Computed values

Pd_4/SiO2(101) (α-cristobalite, 2.4 OSiMe3 nm⁻², 2.4 OH nm⁻²) (lowest form found, unreacted with the surface) was studied in HSE06+D3(BJ)//r2SCAN+rVV10 (remark: the same calculation in r2SCAN+rVV10 missed its lab check; may include a change of the surface itself; an atom lies within the surface), where its E_bind per atom, free-atom reference (positive = stable) equals 1.89 eV.